Calculated properties

Task: estimate the r²SCAN+rVV10 result for a free-standing (100) film of 6 cation layers cut from polar orthorhombic (Pca21) HfO2 (polar axis c, with 1 × (O replaced by 2 F) on each face per 25 Å² cell) (remark: not checked against measurements).
Answer: cation Bader charge averaged over cation layer 1 on both sides (layer 1 = outermost) 2.67 e, cation Bader charge averaged over cation layer 2 on both sides (layer 1 = outermost) 2.66 e and cation Bader charge averaged over cation layer 3 on both sides (layer 1 = outermost) 2.66 e

Q: What does r²SCAN+rVV10 give for a free-standing (010) film of 4 cation layers cut from polar orthorhombic (Pca21) ZrO2 (polar axis c, bare) (remark: not checked against measurements)?
A: The cation Bader charge averaged over cation layer 1 on both sides (layer 1 = outermost) is 2.58 e and the cation Bader charge averaged over cation layer 2 on both sides (layer 1 = outermost) is 2.67 e.

Q: What does r²SCAN+rVV10 give for an unsupported (010) nanosheet comprising 6 cationic layers of m-Hf0.5Zr0.5O2 (P21/c) (layered Hf/Zr ordering, 3 adsorbed H2O per face, 27 Å² surface cell) (remark: not checked against measurements; some molecules are loosely bound and turn easily; sensitive to the arrangement of H)?
A: The average cation Bader charge in cation layer 1 (counted from the surface with the higher vacuum level) is 2.68 e, the average cation Bader charge in cation layer 2 (counted from the surface with the higher vacuum level) is 2.66 e, the average cation Bader charge in cation layer 3 (counted from the surface with the higher vacuum level) is 2.66 e, the average cation Bader charge in cation layer 4 (counted from the surface with the higher vacuum level) is 2.66 e, the average cation Bader charge in cation layer 5 (counted from the surface with the higher vacuum level) is 2.66 e and the average cation Bader charge in cation layer 6 (counted from the surface with the higher vacuum level) is 2.69 e.